First-principles data

1. BaN2 (barium pernitride) (C2/c), (010) surface plane, 6.5 Å thick: optB88-vdW specific surface energy 0.8 J/m2
2. NaMnP (P4/nmm), (100) surface plane, 9.4 Å thick: LDA (remark: doubtful: it includes the strain energy of another functional's geometry) specific surface energy 1.4 J/m2
3. KYS2 (R-3m), (11-20) surface plane, 6.1 Å thick: AM05 specific surface energy 0.8 J/m2
4. zinc blende gallium phosphide, (110) surface plane, 11.5 Å thick: r2SCAN (remark: doubtful: it includes the strain energy of another functional's geometry) specific surface energy 0.9 J/m2; vs measured: surface energy = 1.9 J/m² (zinc-blende, (110) face)
5. Cs2O (caesium oxide) (R-3m), (11-20) surface plane, 8.5 Å thick: PBE specific surface energy 0.1 J/m2
6. NbRu3Al2 (Cmmm), (010) surface plane, 12.7 Å thick: PET-OMat-S (machine-learned potential) specific surface energy 2.1 J/m2
7. Ga3AlN3P (Cm), (010) surface plane, 6.7 Å thick: r2SCAN specific surface energy 0.9 J/m2
8. NiAs-type PtSn, (11-20) surface plane, 4.1 Å thick: r2SCAN (remark: doubtful: it includes the strain energy of another functional's geometry) specific surface energy 1.0 J/m2
9. BiP (bismuth phosphide) (R3m), (11-20) surface plane, 10.2 Å thick: PBE+D3(BJ) (remark: doubtful: it includes the strain energy of another functional's geometry) specific surface energy 0.9 J/m2
10. Mn2CoO3 (Immm), (001) surface plane, 17.8 Å thick: PET-OMat-S (machine-learned potential) specific surface energy 1.2 J/m2
11. CrFeB8 (P2/m), (110) surface, 5.0 Å film: PBE (remark: doubtful) specific surface energy 1.9 J/m2
12. W2GeSi3 (Amm2), (010) surface plane, 6.9 Å thick: PBE specific surface energy 2.1 J/m2
13. FeB-type titanium monosilicide, (100) surface plane, 6.5 Å thick: BLYP specific surface energy 1.8 J/m2
14. θ-Al2Cu, (100) surface plane, 6.0 Å thick: EAM (force field) specific surface energy 1.3 J/m2
15. Al4As3Sb (Cm), (010) surface plane, 6.2 Å thick: MACE-MPA-0+D3(BJ) (machine-learned potential) specific surface energy 0.8 J/m2
16. TaW (Cmmm), (100) surface plane, 6.4 Å thick: PBE (remark: doubtful: it includes the strain energy of another functional's geometry) specific surface energy 3.7 J/m2
17. PdNiGe2 (Pmn21), (100) surface plane, 5.2 Å thick: PET-OMat-S (machine-learned potential) specific surface energy 1.0 J/m2
18. polar orthorhombic zirconium dioxide, (010) surface plane, 5.1 Å thick: r2SCAN specific surface energy 1.7 J/m2; vs measured: ZrO2 (monoclinic, P21/c): mean surface energy = 3.4 J/m² (surface enthalpy, anhydrous surface, averaged over facets, calorimetry on nanoparticles)
19. Au (gold) (Fm-3m), (311) surface plane, 3.7 Å thick: PBEsol specific surface energy 1.2 J/m2; vs measured: Au (Fm-3m): mean surface energy = 1.37 J/m²
20. LuNi2B2C (I4/mmm), (100) surface, 6.9 Å film: PBE (remark: doubtful: it includes the strain energy of another functional's geometry) specific surface energy 2.3 J/m2
21. corundum-type In2O3 (R-3c), (10-11) surface, 9.2 Å film: optB88-vdW (remark: doubtful: it includes the strain energy of another functional's geometry) specific surface energy 1.6 J/m2
22. Al2Pd3 (I4/mmm), (110) surface plane, 4.4 Å thick: r2SCAN (remark: doubtful: it includes the strain energy of another functional's geometry) specific surface energy 1.4 J/m2
23. ZrTi2N3 (Immm), (010) surface plane, 4.4 Å thick: PET-OMat-S (machine-learned potential) specific surface energy 1.2 J/m2
24. CoCu (P-6m2), (11-20) surface plane, 8.7 Å thick: PBE specific surface energy 1.9 J/m2
25. W5Mo2 (Fmmm), (100) surface plane, 7.9 Å thick: PBEsol specific surface energy 4.1 J/m2
26. NaScHgCd (P4mm), (110) surface plane, 4.9 Å thick: PET-OMat-S (machine-learned potential) specific surface energy 0.6 J/m2
27. Fe3CoNi2 (Pmmm), (110) surface plane, 8.2 Å thick: PET-OMat-S (machine-learned potential) specific surface energy 2.1 J/m2
28. ZrTiSi2 (Pmc21), (010) surface plane, 15.5 Å thick: PET-OMat-S (machine-learned potential) specific surface energy 2.1 J/m2
29. ScAu2 (I4/mmm), (001) surface plane, 8.8 Å thick: WC (remark: doubtful: it includes the strain energy of another functional's geometry) specific surface energy 2.0 J/m2
30. CoNiGeSi (P21), (100) surface plane, 13.5 Å thick: PBEsol specific surface energy 1.1 J/m2
31. bcc iron (Im-3m), (001) surface plane, 15.6 Å thick: PBE specific surface energy 2.5 J/m2; vs measured: Fe (Im-3m): mean surface energy = 2.1 J/m² (generally measured just below the melting point)
32. fluorite-type titanium hydride, (110) surface plane, 6.2 Å thick: PET-OMAD-S (machine-learned potential) specific surface energy 1.8 J/m2